Calculated properties

Calculations on Cu3Au-type Ir3Nb (+2% uniaxial strain along [110]) with DFT (PBEsol) (remark: without LO-TO splitting) yield a highest-frequency Γ mode without LO–TO splitting of 175 1/cm. Calculations on Ti2CSi MAX phase with DFT (PBEsol) (remark: doubtful) yield a DOS near EF (about ±0.2 eV) of 0.370 states/eV per atom. Calculations on VPtAl2 in P4/mmm with DFT (LDA) yield a DOS near EF (about ±0.2 eV) of 0.662 states/eV per atom and an average Fermi velocity of 3.362 10⁵ m/s. Calculations on NbBiFe2O6 in R3 with N12-SX yield a computed energy band gap of 2.7 eV.